We ran GGA-PBE on Mg3AsBi (Pmm2) and found that its lattice parameter along the a axis is 4.430 Å, its unit cell dimension b is 4.721 Å, its lattice constant c is 6.673 Å, its mass per unit volume is 4.246 g/cc, its mean NN distance is 2.770 Å and its average nearest-neighbor distance around Bi (CN = 6) is 2.931 Å.
We ran AM05 on the (111) PdAl₂ surface (Fm3̄m, cubic) (17.2 Å thick film) and found that its mean density of states in a window of roughly ±0.2 eV centred on E_F is 0.382 states/eV per atom.
When the (112̄0) RbLuOS surface (R3m, rhombohedral) (3.7 Å thick film) is calculated with r²SCAN, the E_vac − E_VBM is 5.03 eV.
We ran GGA-PBE on the (112̄0) Ga₂AlAsSb₂ surface (P3m1, trigonal) (8.6 Å thick film) and found that its E_vac − E_VBM is 4.79 eV.
We ran GGA-PBE on substitutional nitrogen on the oxygen site in yttrium orthoaluminate (YAlO₃) (R3̄c, rhombohedral) (with 16.7% nitrogen) and found that its M_tot per cell is 1 Bohr magnetons and its largest local spin magnetic moment μ_spin is 0.519 Bohr magnetons.
When Fe₃Au₅ (P2/m, monoclinic) is calculated with DFT-LDA, the mass per unit volume is 16.09 g/cc, the mean NN distance is 2.644 Å, the lattice parameter along the a axis is 4.724 Å, the unit cell dimension b is 2.825 Å, the lattice constant c is 9.087 Å and the cell angle beta (conventional cell) is 101.2 deg.
We ran HSEsol on Sr₂MgReO₆ (Fm3̄m, cubic) and found that its largest local spin magnetic moment μ_spin is 0.486 Bohr magnetons.
When LAO (LaAlO₃) (Cmcm, orthorhombic) is calculated with GGA-PBEsol, the lattice parameter along the a axis is 12.19 Å, the unit cell dimension b is 7.029 Å and the lattice constant c is 10.17 Å.
When a neutral Mo-on-Be antisite (site 2 of 2) in C14 Be2Mo (P63/mmc) (36-atom cell) is calculated with GGA-PBEsol, the mean density of states in a window of roughly ±0.4 eV centred on E_F is 0.354 states/eV per atom.
When the (101̄0) HfTi₂N₃ surface (P3̄m1, trigonal) (10.6 Å thick film) is calculated with GGA-PBEsol, the work function Φ is 4.07 eV.
We ran PW91 on the (112̄0) CoCu surface (P6̄m2, hexagonal) (4.9 Å thick film) (remark: doubtful) and found that its DOS spin polarization near E_F is -64.50 %.
We ran GGA-PBEsol on SnSi₂CGe₂ (Cm, monoclinic) and found that its mean density of states in a window of roughly ±0.4 eV centred on E_F is 0.181 states/eV per atom.